First-principles data

tetragonal Sc2BiGaO in P4/mmm by DFT-PBEsol -> atomic volume 19 Å^3/atom